First-principles data

DFT-HSE06 gives orthorhombic Sc4P2SbAsO16 [Immm] ([010] axis strained by +2.4%, remaining dimensions unchanged) a calculated energy gap of 2.78 eV.
HSE06@PBE predicts that Zn2SSe [Cm] has a calculated energy gap of 2.72 eV.
PBEsol+DMFT gives MnNi6 [R-3m] a calculated energy gap of 0.00 eV.
rVV10 predicts that AuCu3-type PuAl3 (+4.5% biaxial strain in (001), no Poisson relaxation) has a calculated energy gap of 0.00 eV.
DFT-HSE06 gives rhombohedral HgZn3STe3 [R3m] (biaxially strained by -0.75% in the (0001) plane) a calculated energy gap of 0.51 eV.
DFT-r2SCAN predicts that tetragonal LaCoSn6 [P4/mmm] has a calculated energy gap of 0.00 eV.
rev-vdW-DF2 gives Na4SrTe2F2 [P4/mmm] (at 1 GPa) a calculated energy gap of 0.26 eV.
DFT-HSE06 gives Cr5NiTe8 [P2/m] (-0.5% biaxial strain in the (001) plane) (remark: doubtful) a calculated energy gap of 0.00 eV.
AM05 gives YGaBr6 [Fm-3m] a calculated energy gap of 0.59 eV.
DFT-HSE06 predicts that rhombohedral MgCN2 [R-3m] has a calculated energy gap of 5.15 eV.
DFT (LDA) predicts that monoclinic HfGeN2O [Cc] (-1.5% biaxial strain in (001), no Poisson relaxation) has a calculated energy gap of 3.44 eV.
DFT (LDA) gives tetragonal Ta8Ru3Cu [P4/mmm] a calculated energy gap of 0.00 eV.
HSE12s gives trigonal Hg3Zn3SSe5 [P3m1] (+3.6% biaxial strain in (0001), no Poisson relaxation) a calculated energy gap of 0.64 eV.
optB88-vdW gives tetragonal BaCu2SnGe [I4mm] (biaxially strained by +2.4% in the (001) plane) a calculated energy gap of 0.00 eV.
DFT-HSE06 gives orthorhombic ZnSnBi2 [Pmmn] (ε_[001] = +1%, uniaxial) a calculated energy gap of 0.00 eV.
vdW-DF-cx gives tetragonal Ni3Cu5 [P4mm] (ε_[110] = +1%, uniaxial) a calculated energy gap of 0.00 eV.
MVS gives Au2CdSiS3Te [Cm] a calculated energy gap of 1.04 eV.
DFT (LDA) gives orthorhombic BAsH5Br [Cmc2_1] a calculated energy gap of 4.42 eV.
LAK gives orthorhombic CdZn4O5 [Immm] a calculated energy gap of 1.21 eV.
PBEsol+DMFT predicts that tetragonal Ti5Nb4Al [P4/mmm] (constrained to the Ti5W4Al lattice) has a calculated energy gap of 0.00 eV.
DFT-PBEsol gives monoclinic Y6ScInN8 [P2/m] (-1.5% biaxial strain in (100), no Poisson relaxation) a calculated energy gap of 0.34 eV.
DFT-PBEsol predicts that ZnGeP2 [Fdd2] has a calculated energy gap of 1.07 eV. Experiment gives ZnGeP2 (I-42d) a band gap of 2.2 eV.
DD-r2SCANH predicts that monoclinic Ga2Ti2O7 [C2/m] has a calculated energy gap of 5.45 eV.
HSE03 gives monoclinic NbP2 [C2/m] (+3% biaxial strain in (001), no Poisson relaxation) a calculated energy gap of 0.00 eV.
DFT-r2SCAN gives tetragonal NiCu4S5 [I-4] a calculated energy gap of 0.00 eV.
HISS gives orthorhombic SrRu2Ga5 [Immm] a calculated energy gap of 0.00 eV.
r2SCAN-L gives Sc4PdPt2Ga [R-3m] a calculated energy gap of 0.00 eV.
DFT-r2SCAN predicts that tetragonal ScZrBi [I4/mmm] (biaxially strained by -1.5% in the (110) plane) has a calculated energy gap of 0.00 eV.
DFT-HSE06 predicts that monoclinic Pb5Si4C3 [Pm] has a calculated energy gap of 0.00 eV.
DFT-HSE06 gives tetragonal Y2Ni3InGe4 [P-4m2] a calculated energy gap of 0.00 eV.
DFT-PBEsol gives monoclinic NiSi [C2/m] (constrained to the NiGe lattice) a calculated energy gap of 0.00 eV. In experiments on unstrained NiSi (Pnma), the band gap is 0 eV (metallic, no gap).
r2SCANh predicts that AsS3F [Pc] has a calculated energy gap of 2.49 eV.